[RPBE on rescaled r2SCAN geometries] Ru [P63/mmc], Ti-H pair (Ti on Ru's site and interstitial H), 96-site supercell (remark: not checked against measurements; only an order of magnitude, with no vibrational entropy): log₁₀ K_eq for the pairing reaction X + Y ⇌ XY at 100 °C (dilute limit, concentrations normalized per host atom) = 2.8, log₁₀ K_eq for the pairing reaction X + Y ⇌ XY at 400 °C (dilute limit, concentrations normalized per host atom) = 2.0